Simulation summary

r2SCAN meta-GGA predicts that a pair of substitutional iridium (replacing copper) and interstitial oxygen atoms in Cu (Fm-3m) (cell with 108 lattice sites, defect–defect distance 3.16 Å, 3 bridging host atoms, O 6-fold coordinated to Cu) has a change in relaxation volume upon pair formation of -0.7 Å3, a max. displacement of a matrix atom of 0.19 Å, an Ir Bader charge of -0.68 e, a nearest Ir–Cu separation of 2.54 Å, an off-center displacement of Ir of 0.04 Å and an O Bader charge of -1.13 e.
r2SCAN meta-GGA gives a pair of substitutional Si and Cl atoms on the Mo sublattice of Mo (Im-3m) (108-site cell, d_pair = 3.01 Å, site-to-site distance 3.15 Å, 4 host neighbors in common) a change in relaxation volume upon pair formation of -0.3 Å3, a max. displacement of a matrix atom of 0.04 Å, a Si Bader charge of -0.52 e, a nearest Si–Mo separation of 2.66 Å, an off-center displacement of Si of 0.18 Å and a Cl Bader charge of -0.79 e.
r2SCAN meta-GGA gives a pair of substitutional titanium (replacing aluminum) and interstitial oxygen atoms in RuAl (Pm-3m) (CsCl-structured host, 108-site supercell, separation 4.52 Å, disjoint first-neighbour shells, local environment of O: 2 Al, 1 Ru) a change in relaxation volume upon pair formation of 0.1 Å3, a max. displacement of a matrix atom of 0.32 Å, a Ti Bader charge of 1.46 e, a nearest Ti–Ru separation of 2.59 Å, an off-center displacement of Ti of 0.02 Å and an O Bader charge of -1.42 e.